Computed values

PbSr4O5 [C2/m] (on the lattice of BaSr4O5) was studied in HSE06, where its calculated band-gap energy equals 3.91 eV.